Calculated properties

compound  space group  system  method  remark  result
NiPt₄Co₄  I4/mmm, no. 139  -  PBEsol  -  D(E) averaged from about 0.4 eV below to about 0.4 eV above EF 1.077 states/eV per atom; spin polarization near the Fermi level -41.59 %; maximum spin magnetic moment on a single atom 1.839 μ_B
CoHf₂Ge₂  Cmmm, no. 65  Ni_Co, 1 out of 6  r2SCAN  -  D(E) averaged from about 0.4 eV below to about 0.4 eV above EF 0.431 states/eV per atom
Ga₂Zn₃Ge₃N₈  Cmm2, no. 35  In_Ge (site 2 of 2), 1 out of 6  r²SCAN+SOC  -  D(E) averaged from about 0.4 eV below to about 0.4 eV above EF 0.131 states/eV per atom
Ti4AuZnC2  P-6m2  Sn substituting for Zn, 1 in 4  r²SCAN+SOC  -  D(E) averaged from about 0.4 eV below to about 0.4 eV above EF 0.586 states/eV per atom
C40 NbSi2  P6222  Sc substituting for Nb, 11.1% Sc  PBEsol  -  D(E) averaged from about 0.4 eV below to about 0.4 eV above EF 0.297 states/eV per atom
PtTaSe₅  Cmcm, no. 63  -  HSE06+D3(BJ)  -  D(E) averaged from about 0.4 eV below to about 0.4 eV above EF 0.184 states/eV per atom
Zr4Sn  Imma  Y substituting for Zr (11-fold site), 6.25% Y  TM  -  D(E) averaged from about 0.4 eV below to about 0.4 eV above EF 1.141 states/eV per atom
UMn4P2  P42/mnm  neutral U vacancy, 28-atom cell  r2SCAN  doubtful  D(E) averaged from about 0.4 eV below to about 0.4 eV above EF 0.852 states/eV per atom; spin polarization near the Fermi level -17.00 %; cell spin magnetic moment 17.79 μ_B; maximum spin magnetic moment on a single atom 1.953 μ_B
Zn₅YMg₇  C2, no. 5  -  SOGGA  -  D(E) averaged from about 0.4 eV below to about 0.4 eV above EF 0.327 states/eV per atom
Hf3AlC  Cmcm  -  r2SCAN  -  D(E) averaged from about 0.4 eV below to about 0.4 eV above EF 0.498 states/eV per atom
Ta₂ScSr₃O₉  P-3m1, no. 164  neutral Sc_Sr (site 2 of 2), 30-atom supercell  PBEsol  -  D(E) averaged from about 0.4 eV below to about 0.4 eV above EF 0.193 states/eV per atom
CaMg2Ir  Cmcm  Pb substituting for Mg, 1 in 16  PBEsol  -  D(E) averaged from about 0.4 eV below to about 0.4 eV above EF 0.470 states/eV per atom